* KInSnCl$_6$ (P312), Mössbauer hyperfine parameters of 119Sn: r²SCAN+rVV10 Sn isomer shift relative to CaSnO$_3$ or SnO$_2$ 4.42 mm/s, nuclear quadrupole splitting of Sn -0.22 mm/s, principal EFG component V$_{zz}$ at the Sn site 2.68 ×10²¹ V/m², tin electric field gradient (EFG) asymmetry parameter 0.00
* C$_{10}$H$_{10}$BrNO$_3$S (P$\bar{1}$): r²SCAN+rVV10 magnitude of the S quadrupole coupling constant 8.67 MHz, highest nuclear quadrupole resonance frequency of sulfur 4.34 MHz, principal EFG component V$_{zz}$ at the Br site 73.8 ×10²¹ V/m², bromine electric field gradient (EFG) asymmetry parameter 0.10, magnitude of the Br quadrupole coupling constant 551 MHz, highest nuclear quadrupole resonance frequency of bromine 276 MHz
* HfTiPd$_2$Sn$_2$ (Pm): r2SCAN 44 component of the elastic stiffness tensor in Voigt notation 67.3 GPa, 55 component of the elastic stiffness tensor in Voigt notation 67.7 GPa, 66 component of the elastic stiffness tensor in Voigt notation 45.8 GPa, 15 component of the elastic stiffness tensor in Voigt notation 0.1 GPa, 25 component of the elastic stiffness tensor in Voigt notation 0.0 GPa, 35 component of the elastic stiffness tensor in Voigt notation -0.1 GPa
* PtCuZn2 (I4/mmm): r2SCAN magnitude of the Zn quadrupole coupling constant 7.26 MHz, highest nuclear quadrupole resonance frequency of zinc 2.18 MHz
* BaMgGa$_2$Si (Imm2): r2SCAN principal EFG component V$_{zz}$ at the Ba site 7.77 ×10²¹ V/m², barium electric field gradient (EFG) asymmetry parameter 0.28, magnitude of the Ba quadrupole coupling constant 44.3 MHz, highest nuclear quadrupole resonance frequency of barium 22.4 MHz, principal EFG component V$_{zz}$ at the Mg site -0.98 ×10²¹ V/m², magnesium electric field gradient (EFG) asymmetry parameter 0.17
* InNpI$_4$ (C2/c): r²SCAN+rVV10 net magnetic moment μ 0.67 μB per atom
* Sm2UO6 (Immm): r2SCAN electron band mass 4.00 m0
* CoRhAsO$_6$ (P$\bar{3}$1c): r²SCAN+U average volume per atom 10.2 Å^3/atom
* Ca$_2$Ni$_2$RhGe$_2$ (Pmma): r2SCAN Im ε$_{inter}$ at ħω = 3 eV 8.5, Im ε$_{inter}$ at ħω = 5 eV 5.0
* MnFeSe$_4$ (P2/m): r²SCAN+rVV10 spontaneous magnetization 0.30 T, spin polarization of the density of states at the Fermi level 68 %
* LaAuZn$_{11}$ (C2/m): r2SCAN width of the hyperbolic frequency range 0.00 eV, avg. Im ε$_{inter}$ for λ from 800 to 2500 nm 54
* Na$_2$PuO$_4$ (Pbam): r²SCAN+U Bader volume averaged over Na sites 8.3 Å³, Bader volume averaged over Pu sites 14.4 Å³, Bader volume averaged over O sites 15.8 Å³
* ScCo4Sn4Ge2 (I-42m): r2SCAN net magnetic moment μ 0.10 μB per atom
* Nb$_2$Si (I4/mcm): r2SCAN L* value 79, a* 1, color parameter b* 0.00, chroma (C*$_{ab}$) 1
* La$_2$Pd$_4$Sb$_3$As (P$\bar{4}$m2): r2SCAN principal EFG component V$_{zz}$ at the La site 1.05 ×10²¹ V/m², lanthanum electric field gradient (EFG) asymmetry parameter 0.47, magnitude of the La quadrupole coupling constant 5.25 MHz, highest nuclear quadrupole resonance frequency of lanthanum 1.10 MHz, principal EFG component V$_{zz}$ at the As site -11.7 ×10²¹ V/m², arsenic electric field gradient (EFG) asymmetry parameter 0.00
* Zr2TiNi4As4 (Pm): r2SCAN ħω_p 1.22 eV, √⟨v_F²⟩ 2.11 ×10⁵ m/s, ρλ 74.7 ×10⁻¹⁶ Ω m², minimum plasma frequency 1.03 eV, max. plasma freq. 1.32 eV, resistivity × MFP along the best axis 62.5 ×10⁻¹⁶ Ω m²